DFT results

formula  space group  theory  result  lab value
orthorhombic FSSr  Cmce, no. 64  r2SCAN meta-GGA  ρ_calc 3.82 g/cm^3; energy relative to competing phases 13 meV per atom; cohesion energy 4.79 eV per atom  -
rhombohedral MgO  R-3m, no. 166  r2SCAN meta-GGA  ρ_calc 3.59 g/cm^3; energy relative to competing phases 47 meV per atom; cohesion energy 5.20 eV per atom  MgO (Fm-3m): cohesive energy 1000 kJ/mol; MgO (periclase, Fm-3m): density 3.56 g/cm³ (synthetic)
orthorhombic GaO3Sc  Pnma, no. 62  r2SCAN+rVV10  ρ_calc 4.63 g/cm^3; energy relative to competing phases 12 meV per atom; cohesion energy 6.18 eV per atom  -
monoclinic Al9Gd6NO23Si  C2, no. 5  r2SCAN meta-GGA  ρ_calc 5.99 g/cm^3; energy relative to competing phases 16 meV per atom; cohesion energy 6.69 eV per atom  -
orthorhombic Hf5Mg6N12Sc  F222, no. 22  r2SCAN meta-GGA  ρ_calc 7.79 g/cm^3; energy relative to competing phases 37 meV per atom  -
monoclinic Ni18Pd3Ta7  P21/m, no. 11  r2SCAN meta-GGA  ρ_calc 12.52 g/cm^3; energy relative to competing phases 42 meV per atom; cohesion energy 5.74 eV per atom; electronic density of states at the Fermi level N(EF) 0.59 per eV per atom  -
orthorhombic Al6GeP8Zn  Pmn21, no. 31  r2SCAN meta-GGA  ρ_calc 2.79 g/cm^3; cohesion energy 3.99 eV per atom  -
La2PbBi  Cmcm  r2SCAN+rVV10  ρ_calc 8.26 g/cm^3; energy relative to competing phases 12 meV per atom; cohesion energy 4.57 eV per atom; electronic density of states at the Fermi level N(EF) 0.50 per eV per atom  -
CsAl3Ge3O11  P21  r2SCAN meta-GGA  ρ_calc 3.58 g/cm^3; energy relative to competing phases 26 meV per atom; cohesion energy 5.49 eV per atom  -
monoclinic GeLi2S2Se2Zn  C2, no. 5  r2SCAN+rVV10  ρ_calc 3.65 g/cm^3; energy relative to competing phases 5 meV per atom; cohesion energy 3.53 eV per atom  -
Sc2Te2Se  C2/c  r2SCAN+rVV10  ρ_calc 5.02 g/cm^3; energy relative to competing phases 53 meV per atom; cohesion energy 4.77 eV per atom  -
HfNb9C2P7SBr  R3m  r2SCAN+D4  ρ_calc 6.85 g/cm^3; electronic density of states at the Fermi level N(EF) 0.279 per eV per atom  -
Sc6Cu17Al7  Fm-3m  r2SCAN meta-GGA  ρ_calc 5.95 g/cm^3; energy relative to competing phases 13 meV per atom; cohesion energy 4.23 eV per atom; electronic density of states at the Fermi level N(EF) 0.45 per eV per atom  -
monoclinic Ba5Co5FO13  Cc, no. 9  r2SCAN+U  ρ_calc 5.85 g/cm^3; energy relative to competing phases 13 meV per atom  -
monoclinic CdHg2S4Zn  P2, no. 3  r2SCAN meta-GGA  ρ_calc 6.09 g/cm^3; energy relative to competing phases 29 meV per atom  -
triclinic O16ReVW2Zr2  P-1, no. 2  r2SCAN+rVV10  ρ_calc 6.30 g/cm^3; energy relative to competing phases 84 meV per atom; cohesion energy 6.50 eV per atom  -
monoclinic AlAu6Ta2  C2/m, no. 12  r2SCAN meta-GGA  ρ_calc 17.00 g/cm^3; cohesion energy 4.60 eV per atom; electronic density of states at the Fermi level N(EF) 0.183 per eV per atom  -
LaNi7Pt24  Pm-3m  r2SCAN meta-GGA  ρ_calc 18.13 g/cm^3; energy relative to competing phases 104 meV per atom; cohesion energy 5.54 eV per atom; electronic density of states at the Fermi level N(EF) 0.99 per eV per atom  -
trigonal LiMgMo2N4  P-3m1, no. 164  r2SCAN meta-GGA  ρ_calc 6.05 g/cm^3; energy relative to competing phases 20 meV per atom; cohesion energy 5.10 eV per atom; electronic density of states at the Fermi level N(EF) 0.23 per eV per atom  -
monoclinic Co2Fe2P10Si2Th  C2/m, no. 12  r2SCAN+rVV10  ρ_calc 5.80 g/cm^3; energy relative to competing phases 29 meV per atom; cohesion energy 4.80 eV per atom  -
orthorhombic Ga8PbS16Sr3  Fddd, no. 70  r2SCAN meta-GGA  ρ_calc 3.86 g/cm^3; energy relative to competing phases 0 meV per atom; cohesion energy 4.01 eV per atom  -
triclinic In17Mo2O36RuW  P1, no. 1  r2SCAN meta-GGA  ρ_calc 7.14 g/cm^3; cohesion energy 4.79 eV per atom  -
monoclinic Li2O9Si4  P21/c, no. 14  r2SCAN meta-GGA  ρ_calc 2.46 g/cm^3; cohesion energy 6.04 eV per atom  -
tetragonal AlBa2LiSi2  P-4m2, no. 115  r2SCAN+rVV10  ρ_calc 3.93 g/cm^3; energy relative to competing phases 25 meV per atom; cohesion energy 3.71 eV per atom; electronic density of states at the Fermi level N(EF) 0.13 per eV per atom  -